Simulation summary

formula	system	functional	remark	result
TS for gas-phase activation of SiH4 by Rh(CH2CHCH2)(CO)2 via oxidative addition to form RhH(CH2CHCH2)(SiH3)(CO)2	singlet pathway	ωB97X-D3(BJ)	-	magnitude of the imaginary wavenumber 78 cm⁻¹; Hirshfeld partial charge summed over the first reactant's atoms 0.11 e
ZrCl4 + CH3CH2OH → Zr(CH3CH2O)Cl3 + HCl protolysis transition state in the gas phase	singlet pathway	ωB97X-D3(BJ)	-	magnitude of the imaginary wavenumber 444 cm⁻¹; Hirshfeld partial charge summed over the first reactant's atoms -0.05 e
WO2Cl2 + HBr → WO2BrCl + HCl protolysis transition state in the gas phase	singlet pathway	ωB97X-D3(BJ)	-	magnitude of the imaginary wavenumber 488 cm⁻¹; Hirshfeld partial charge summed over the first reactant's atoms -0.11 e
MoBr4 + N2H4 → Mo(NH2NH)Br3 + HBr protolysis transition state in the gas phase	via the spin-triplet route	ωB97X-D3(BJ)	-	magnitude of the imaginary wavenumber 282 cm⁻¹; Hirshfeld partial charge summed over the first reactant's atoms -0.20 e; net spin population on the first reactant fragment 1.95
transition state of the gas-phase abstraction Sc(acac)3 + CH3 → Sc(CH3C(O)CHC(CH2)O)(acac)2 + CH4	doublet path; acac: acetylacetonate	ωB97X-D3(BJ)	-	magnitude of the imaginary wavenumber 1677 cm⁻¹; Hirshfeld partial charge summed over the first reactant's atoms -0.01 e; net spin population on the first reactant fragment 0.46
transition state of the gas-phase abstraction Rh(C2H4)2(acac) + Cl → Rh(CH3C(O)CHC(CH2)O)(C2H4)2 + HCl	doublet path; acac: acetylacetonate	ωB97X-D3(BJ)	-	magnitude of the imaginary wavenumber 1044 cm⁻¹; d(C–Cl) of the additional bond between the reactants 2.83 Å; Mayer bond order of the additional C–Cl bond between the two reactants 0.12; Hirshfeld partial charge summed over the first reactant's atoms 0.19 e; net spin population on the first reactant fragment 0.57
the transition state of the gas-phase protolysis RuCl4 + N2H4 → Ru(NH2NH)Cl3 + HCl	singlet path	ωB97X-D3(BJ)	spin-contaminated	magnitude of the imaginary wavenumber 903 cm⁻¹; Hirshfeld partial charge summed over the first reactant's atoms -0.38 e; absolute net spin density on the first-reactant fragment 0.01
WOCl3F + HF → WOCl2F2 + HCl protolysis transition state in the gas phase	singlet pathway	ωB97X-D3(BJ)	-	magnitude of the imaginary wavenumber 380 cm⁻¹; Hirshfeld partial charge summed over the first reactant's atoms -0.01 e